amorphous mixed oxide of indium, gallium and zinc in the atomic proportions 1:4:1, In atom (neighbours O at 2.04, 2.09, 2.18, 2.19 and 2.33 Å; nearest metal Zn at 3.15 Å; 2.38 Å from the defect) at an O vacancy (charge +2; the missing O was bonded to 1 In, 1 Ga and 1 Zn; nearest metals Zn at 2.2 Å, In at 2.4 Å, Ga at 2.7 Å, Ga at 3.2 Å and Ga at 3.8 Å) / r²SCAN (remark: such values missed their lab check, which had only other elements; a learned potential made the glass) / ¹¹⁵In C_Q: -348 MHz / η_Q: 0.80